| Crystal | Symmetry | Method | Refractive index at long wavelengths | Electronic permittivity | Refractive index at 589 nm | Birefringence at long wavelengths | Birefringence at 589 nm | Abbe number |
|---|---|---|---|---|---|---|---|---|
| BiAlP₂O₈ | No. 12 | r²SCAN shifted to the HSE06 gap | 1.82 | 3.31 | 1.85 | 0.066 | 0.068 | 43 |